Ba$_{3}$Ti$_{2}$O$_{7}$ in Fmm2, orthorhombic, uniaxially strained by -1.5% along [010] by rigid-ion Morse (force field) (remark: doubtful) -> V/N 14 Å³/atom
Ba4Au2AsP in P2/m by HISS -> V/N 38 Å³/atom
TaFeAuAl in F$\bar{4}$3m, cubic by revTPSS (remark: not the ground state) -> V/N 15 Å³/atom
Sn$_{3}$InO in Pm$\bar{3}$m, cubic, (001)-plane biaxial strain: +2% by DFT (LDA) -> V/N 22 Å³/atom
NbRh$_{5}$ in Cmmm, orthorhombic by PET-OMAD-S (machine-learned potential) -> V/N 14 Å³/atom
Sc$_{2}$InYN$_{4}$ in Cmmm, orthorhombic by PET-OMAD-S+D3(BJ) (machine-learned potential) -> V/N 12 Å³/atom
In$_{3}$Ga$_{2}$Al$_{2}$As$_{7}$ in R3m, rhombohedral by PET-OMAD-S+D3(BJ) (machine-learned potential) -> V/N 24 Å³/atom
BaSrLu$_{2}$Se$_{6}$ in Cm, monoclinic by DFT-r2SCAN -> V/N 31 Å³/atom